Computed values

Q: What does r2SCAN+SOC give for Mg3Y4Bi (space group R-3m)?
A: The density of states within about 0.2 eV of the Fermi energy is 0.706 states/eV per atom.

Q: What does HISS+SOC give for Ir2Rh3(010) (space group P2_1/m) (slab thickness = 5.7 Å) (remark: doubtful)?
A: The density of states within about 0.2 eV of the Fermi energy is 0.863 states/eV per atom.

Q: What does DFT (r2SCAN) give for HfZrAg(100) (space group I4mm) (slab thickness = 4.8 Å)?
A: The density of states within about 0.2 eV of the Fermi energy is 1.160 states/eV per atom.

Q: What does HSEsol give for the (100) surface of Ir2Si (space group Pnma) (13.1 Å film)?
A: The density of states within about 0.2 eV of the Fermi energy is 0.375 states/eV per atom.

Q: What does r2SCAN+D3(BJ) give for a sheet of Nb5Se2 (space group I4/mmm) (2 layers)?
A: The density of states within about 0.2 eV of the Fermi energy is 0.701 states/eV per atom.

Q: What does DFT-PBEsol give for La2Rh2Au(110) (space group Cmmm) (slab thickness = 7.6 Å)?
A: The density of states within about 0.2 eV of the Fermi energy is 0.579 states/eV per atom.

Task: estimate the HSEsol result for FeNi5(010) (space group Cmmm) (slab thickness = 20.8 Å).
Answer: density of states within about 0.2 eV of the Fermi energy 0.284 states/eV per atom, spin polarisation of the electronic states near the Fermi level -15.78 % and highest spin magnetic moment among all atomic sites 3.453 μ_B

Task: estimate the TASK result for CaIrO3(0001) (space group R-3) (slab thickness = 19.4 Å).
Answer: density of states within about 0.2 eV of the Fermi energy 0.274 states/eV per atom, spin polarisation of the electronic states near the Fermi level -86.45 % and highest spin magnetic moment among all atomic sites 0.679 μ_B

Task: estimate the DFT (r2SCAN) result for PrAl2Si2 (space group P-3m1).
Answer: density of states within about 0.2 eV of the Fermi energy 0.801 states/eV per atom, spin polarisation of the electronic states near the Fermi level 76.17 % and highest spin magnetic moment among all atomic sites 2.110 μ_B

Task: estimate the DFT (r2SCAN) result for Pt3Sn2(110) (space group Pnma) (slab thickness = 8.9 Å).
Answer: density of states within about 0.2 eV of the Fermi energy 0.491 states/eV per atom

Q: What does DFT-PBEsol give for the (110) surface of Mg4CuO5 (space group I4/mmm) (6.3 Å film)?
A: The density of states within about 0.2 eV of the Fermi energy is 0.283 states/eV per atom, the spin polarisation of the electronic states near the Fermi level is -44.60 % and the highest spin magnetic moment among all atomic sites is 0.577 μ_B.

Task: estimate the DFT (r2SCAN) result for the (100) surface of BaMg2AgGa (space group I4mm) (9.3 Å film).
Answer: density of states within about 0.2 eV of the Fermi energy 0.527 states/eV per atom